Calculated properties

[PySCF (PBE-D3)] (HF)(H2O)(C2H5OH): binding per molecule = 31.2 kJ/mol, share of the interaction beyond pairs = 16.8 %, hold on the loosest molecule = 52.8 kJ/mol
[PySCF (B3LYP-D4)] (HF)2(HCl)2(H2S) structure: binding per molecule = 21.9 kJ/mol, share of the interaction beyond pairs = 31.7 %, largest H-F stretch = 4.45 pm